Calculated properties

## ordered AgScS0.5Se1.5 (No. 5)
PET-OMat-S (machine-learned potential) results
polycrystalline shear modulus in the Voigt-Reuss-Hill approximation: 7.96 GPa
aggregate Young's modulus Y (VRH): 22.65 GPa
maximum phonon frequency at Γ (simulation cell): 329.9 cm⁻¹
νH: 0.422
speed of sound (longitudinal, polycrystalline): 3.675 km/s
polycrystalline shear wave velocity: 1.348 km/s

## ordered Ga0.625Al0.375Te0.125Se0.875 (No. 156), (0001) in-plane biaxial strain of -0.75%
HISS+SOC results
calculated lowest direct band-gap energy E_dir: 1.360 eV

## La3CdO (No. 221)
HSE12s results
remark: without LO-TO splitting
ω_max(Γ): 337 cm⁻¹

## PbTlKI4 (No. 8)
r²SCAN results
remark: doubtful
hole effective mass mh* harmonically averaged over directions: 0.711 m_0